1. monoclinic B2 F2 O3 Sr1 (P2₁/c): r²SCAN D_calc 4.10 g/cm3, energy of cohesion 6.25 eV per atom
2. hexagonal As6 Ca10 O25 (P-6): r²SCAN D_calc 3.57 g/cm3, decomposition energy ΔEd (compound minus competing phases) 11 meV per atom, energy of cohesion 5.18 eV per atom
3. Y2BeO4 (Pnma): r²SCAN D_calc 4.58 g/cm3, decomposition energy ΔEd (compound minus competing phases) 29 meV per atom, energy of cohesion 6.93 eV per atom
4. MgNi2Ga2 (P-3m1): HSE D_calc 6.46 g/cm3, decomposition energy ΔEd (compound minus competing phases) 66 meV per atom